DFT results

ωB97M-V//r²SCAN+rVV10 gives the reaction [C2H5O]* + Hf(MeCp)2Me(OMe) → Me* + [C2H5O]Hf(MeCp)2(OMe) (Hf(MeCp)2Me(OMe) = methoxo(methyl)bis(methylcyclopentadienyl)hafnium) at a full inhibitor layer of ethanol (bound by EtOH + OH* → C2H5O* + H2O; 5.9 per nm²) on amorphous HfO2 with 6.7 OH per nm² (1.19 nm² cell) (remark: not checked against measurements; a higher saddle may lie on the way; one patch of a glass that a learned potential made) an ETS − E(separated reactants) of 2.50 eV and an activation energy from the adsorbed state of 3.52 eV.

transition-state theory on HSE06-D3(BJ)//r²SCAN+rVV10 gives the reaction O-H* + MoCl5 → O-MoCl4* + HCl at a full inhibitor layer of (dimethylamino)trimethylsilane (bound by SiMe3(NMe2) + H* → SiC3H9* + C2H7N; 3.3 per nm²), less one molecule per cell, on Si0.5Ge0.5(100) with OH on each dimer's Si and H on its Ge, on alternate sides of the row (1.22 nm² surface unit cell, gas-phase pressure of 10 Pa) (remark: not checked against measurements; an electron may have moved between the precursor and the surface; its electronic state is in doubt; one random arrangement of the alloy; with estimated vibrations) an Arrhenius parameter Ea for the rate constant from the adsorbed state at 400 °C of 0.79 eV, a log10 k_fwd (k_fwd in s⁻¹, adsorbed reactant) at 400 °C of 5.7, a decadic logarithm of the reverse reaction rate constant, k in s⁻¹, at 400 °C of 6.4 and a log10 of the reaction probability at 400 °C of -3.3.

transition-state theory on ωB97M-V//r²SCAN+rVV10 gives the reaction O-H* + Ru(tmm)(CO)3 → O-Ru(CO)3(tmm·H)* (Ru(tmm)(CO)3 = tricarbonyl(trimethylenemethane)ruthenium) at a full inhibitor layer of phenylphosphonic acid (bound by PhPO3H2 + OH* → PC6H6O3* + H2O; 3.4 per nm²), less one molecule per cell, on a-SiO2 with a surface OH coverage of 4.1 per nm² (1.45 nm² surface unit cell, gas-phase pressure of 10 Pa) (remark: not checked against measurements; one patch of a glass that a learned potential made; the product can fall back, so it assumes a further step that takes 1 s; the slab has a lower form; with estimated vibrations) a log10(r_net / s⁻¹) per site at 150 °C, competing reactions neglected of -11.7, a log10(r_net / s⁻¹) per site at 250 °C, competing reactions neglected of -12.2 and a log10(r_net / s⁻¹) per site at 350 °C, competing reactions neglected of -12.5.

transition-state theory on optB88-vdW//r²SCAN+rVV10 gives the reaction MoCl5 → MoCl4* + Cl* on (0001)-oriented Ru with a (2×2) superstructure of hcp-bound O (one O per four surface Ru atoms) (1.01 nm² surface unit cell, gas-phase pressure of 10 Pa) (remark: r2SCAN+rVV10 missed its lab check on sticking probabilities) a log10(r_net / s⁻¹) per site at 150 °C, competing reactions neglected of 4.0, a log10(r_net / s⁻¹) per site at 250 °C, competing reactions neglected of 3.6, a log10(r_net / s⁻¹) per site at 350 °C, competing reactions neglected of 3.1 and a log10(r_net / s⁻¹) per site at 450 °C, competing reactions neglected of 2.7.

transition-state theory on optB88-vdW//r²SCAN+rVV10 predicts that WOCl4 adsorbed on a full inhibitor layer of butanethiol (bound by BuSH → C4H9S* + ½ H2; 6.1 per nm²), less one molecule per cell, on clean (110) facet of W (1.48 nm² surface unit cell, gas-phase pressure of 10 Pa) (remark: not checked against measurements; it binds more strongly between the inhibitors; the adsorbed precursor is ionized, so this holds only at about one per cell; the reference layer relaxed to a lower form; with estimated vibrations) has a log10 θ_mol,eq (fractional, non-reactive) at 400 °C of -0.7.

r²SCAN+rVV10 gives H2 adsorbed on a full inhibitor layer of (diethylamino)trimethylsilane (bound by SiMe3(NEt2) → C4H10N* + SiC3H9*; 1.3 per nm²) on clean (110) facet of Mo (in-plane cell area 1.54 nm²) (remark: this method missed its lab check on layers' densities and losses) an energy change on adsorption of the intact molecule (negative if bound) of -0.25 eV.

transition-state theory on rev-vdW-DF2//r²SCAN+rVV10 predicts that H2O adsorbed on a full inhibitor layer of acetic acid (bound by AcOH + OH* → C2H3O2* + H2O; 3.8 per nm²) on disordered RuO2 layer on Ru(0001), with 3.8 OH per nm² (a model of ruthenium's native oxide) (1.57 nm² surface unit cell, gas-phase pressure of 10 Pa) (remark: r2SCAN+rVV10 missed its lab check on layers' densities and losses; its electronic state is in doubt; one patch of a glass that a learned potential made) has a log10 θ_mol,eq (fractional, non-reactive) at 250 °C of -2.5.

transition-state theory on r²SCAN+rVV10 gives the reaction [C6H6N]* + Ir(MeCp)(chd) → MeCp* + [C6H6N]Ir(chd) (Ir(MeCp)(chd) = (1,3-cyclohexadiene)(methylcyclopentadienyl)iridium) at a full inhibitor layer of aniline (bound by aniline → C6H6N* + ½ H2; 5.4 per nm²), less one molecule per cell, on clean (111) facet of Cu (1.48 nm² surface unit cell, gas-phase pressure of 10 Pa) (remark: not checked against measurements; an inhibitor lifts off the surface, over an unknown barrier; from a constrained structure, not a true saddle; includes a rearrangement of the surface; the products lie above the transition state; the top may be a constrained point on the way into the layer; with estimated vibrations) a log10(r_net / s⁻¹) per site at 150 °C, competing reactions neglected of -25.1, a log10(r_net / s⁻¹) per site at 250 °C, competing reactions neglected of -19.9 and a log10(r_net / s⁻¹) per site at 350 °C, competing reactions neglected of -16.5.

transition-state theory on rev-vdW-DF2//r²SCAN+rVV10 gives the reaction W(CO)6 → W(CO)5* + CO* at a full inhibitor layer of aniline (bound by aniline → C6H6N* + ½ H2; 4.5 per nm²) on pristine (100) surface of TiN (1.78 nm² surface unit cell, gas-phase pressure of 10 Pa) (remark: not checked against measurements; an unconfirmed saddle; with estimated vibrations) a decadic logarithm of the reverse reaction rate constant, k in s⁻¹, at 250 °C of 3.1.